DFT results

## P21/c TaON(100) on P21 HfZrO4(001) [ferroelectric hafnia (100)]
r2SCAN+rVV10 with HSE06 band edges results
valence-band edge of TaON above that of HfZrO$_4$: 1.54 eV
conduction-band edge of TaON above that of HfZrO$_4$: -1.10 eV

## Al contact on Si(110)
r2SCAN with HSE06 band edges results
Schottky barrier height for electrons: 0.592 eV
Schottky barrier height for holes: 0.527 eV
expt.: Al on Si: Schottky barrier for electrons 0.72 eV (single crystal, (111) face, n-type, I-V), Schottky barrier for holes 0.58 eV (film, p-type, epitaxial metal layer)

## Fm-3m GeTe(110) on P31c Ge3N4(10-10)
r2SCAN+rVV10 with HSE06 band edges results
valence-band edge of GeTe above that of Ge$_3$N$_4$: 2.03 eV
conduction-band edge of GeTe above that of Ge$_3$N$_4$: -1.51 eV

## hexagonal BN(0001)/trigonal Pr$_2$O$_2$S(0001)
r2SCAN+rVV10 results
work of interfacial separation: 0.522 J m-2
shortest interatomic distance across the interface: 1.52 Å
interface dipole potential step ΔV: 0.872 eV

## Ti$_3$Sc on Al$_2$O$_3$
r²SCAN results
remark: a learned potential made the glass
work function of the separated electrode: 3.20 eV
work per unit area to separate the interface without relaxation: 4.15 J m-2

## cubic K$_2$O(111)/tetragonal AlGaAs$_2$(100) [zincblende (110)]
r2SCAN+rVV10 results
work of interfacial separation: 0.295 J m-2
shortest interatomic distance across the interface: 3.31 Å
interface dipole potential step ΔV: -2.01 eV

## hexagonal C(0001)/monoclinic CaTiSiO$_5$(100)
r2SCAN+rVV10 results
shortest interatomic distance across the interface: 2.88 Å
interface dipole potential step ΔV: -0.232 eV

## monoclinic HfZrO$_4$(001) [ferroelectric hafnia (100)]/tetragonal HfGeO$_4$(001)
r2SCAN+rVV10 results
work of interfacial separation: 3.20 J m-2
shortest interatomic distance across the interface: 2.13 Å
interface dipole potential step ΔV: 0.199 eV